Computed values

W7Ru in C2/m
functional: r2SCAN
V/N: 15.7 Å^3/atom